Simulation summary

crystal & case & functional & remark & initial-state O 1s binding-energy shift (relative to its element's mean in the defect-free film) [eV] & initial-state O 1s binding-energy shift (relative to the same atom without the defect) [eV] \\
\hline
amorphous InGaZnO4 (cooled at 3 K/ps) & O atom (bonded to 1 In, 1 Ga and 1 Zn; 2.83 Å from the defect) at an O vacancy holding one H (charge -1; as H on metal; the missing O was bonded to 1 Ga and 2 Zn; nearest metals Ga at 1.8 Å, Zn at 2.0 Å, Zn at 2.7 Å, Ga at 3.0 Å and Ga at 3.3 Å) & DFT-r2SCAN & not checked against measurements; a learned potential made the glass; metals trap two of the electrons, and in HSE06 such forms are almost never as stable as charge +1; includes a lasting rearrangement of the glass; without the cell's charged background, about 0.2 eV higher per unit of positive charge; with the core hole its sign may differ & 0.20 & 0.42 \\